DFT results

HSE06 on r2SCAN geometries run on amorphous InGaZnO4 (a-InGaZnO4), Zn atom (bonded to 5 O; 3.98 Å from the defect) at an O vacancy holding two H (charge 0; as two H on metals; the missing O was bonded to 2 In and 1 Ga; nearest metals In at 2.0 Å, Ga at 2.0 Å, In at 2.9 Å, Ga at 3.6 Å and Ga at 3.9 Å) (remark: such values missed their lab check; a learned potential made the glass; includes a lasting rearrangement of the glass) finished: zinc-67 quadrupolar coupling C_Q = 22.8 MHz
r²SCAN run on non-crystalline In–Ga–Zn oxide with [In]:[Ga]:[Zn] = 1:3:6, Zn atom (bonded to 4 O at 1.89 to 2.00 Å), sample 4, generated by quenching, no defect introduced (remark: such values missed their lab check; a learned potential made the glass) finished: zinc-67 quadrupolar coupling C_Q = -26.3 MHz, quadrupolar asymmetry parameter ηQ = 0.52
HSE06 on r2SCAN geometries run on amorphous Ga-Zn oxide (Ga:Zn = 1:5), Zn atom (neighbours O at 1.91, 1.91 and 1.95 Å; nearest metal Zn at 2.82 Å; 2.28 Å from the defect) at an O vacancy (charge +2; the missing O was bonded to 1 Ga and 2 Zn; nearest metals Zn at 2.3 Å, Zn at 2.6 Å, Zn at 2.7 Å, Zn at 2.7 Å and Ga at 3.1 Å) (remark: such values missed their lab check; a learned potential made the glass; includes a lasting rearrangement of the glass) finished: zinc-67 quadrupolar coupling C_Q = 50.4 MHz, quadrupolar asymmetry parameter ηQ = 0.16
HSE06 on r2SCAN geometries run on amorphous GaZnO_x (Ga/Zn = 1/1), Zn atom (bonded to 4 O; 3.50 Å from the defect) at an O vacancy holding one H (charge +1; as H on metal; the missing O was bonded to 1 Ga and 3 Zn; nearest metals Zn at 1.7 Å, Zn at 1.8 Å, Zn at 2.6 Å, Ga at 3.2 Å and Ga at 3.2 Å) (remark: such values missed their lab check; a learned potential made the glass; includes a lasting rearrangement of the glass) finished: zinc-67 quadrupolar coupling C_Q = 20.7 MHz
r²SCAN run on non-crystalline In–Ga–Zn oxide with [In]:[Ga]:[Zn] = 1:1:2, Zn atom (bonded to 5 O; 2.86 Å from the defect) at an O vacancy holding two H (charge 0; as two H on metals; the missing O was bonded to 2 In and 2 Zn; nearest metals Zn at 1.8 Å, In at 2.2 Å, In at 2.4 Å, Zn at 3.0 Å and Ga at 3.4 Å) (remark: such values missed their lab check; a learned potential made the glass) finished: zinc-67 quadrupolar coupling C_Q = 19.3 MHz, quadrupolar asymmetry parameter ηQ = 0.16
HSE06 on r2SCAN geometries run on amorphous In-Ga-Zn oxide (In:Ga:Zn = 4:2:3), Zn atom (bonded to 4 O; 3.58 Å from the defect) at an O vacancy (charge 0; the missing O was bonded to 2 In and 2 Zn; nearest metals In at 2.1 Å, Zn at 2.1 Å, Zn at 2.6 Å, In at 3.2 Å and In at 3.5 Å) (remark: such values missed their lab check; a learned potential made the glass; it may ionize in a larger cell; includes a lasting rearrangement of the glass) finished: zinc-67 quadrupolar coupling C_Q = -15.2 MHz
HSE06 on r2SCAN geometries run on amorphous In-Ga-Zn oxide (In:Ga:Zn = 3:1:1), Zn atom (bonded to 4 O at 1.99 to 2.06 Å), defect-free, quenched sample 2 (remark: such values missed their lab check; a learned potential made the glass) finished: zinc-67 quadrupolar coupling C_Q = 21.6 MHz
r2SCAN with semicore states run on amorphous In-Ga-Zn oxide (In:Ga:Zn = 2:1:3), Zn atom (bonded to 4 O at 1.97 to 2.05 Å), defect-free, quenched sample 2 (remark: such values missed their lab check; a learned potential made the glass; the sign means little, as η is near 1) finished: zinc-67 quadrupolar coupling C_Q = -12.0 MHz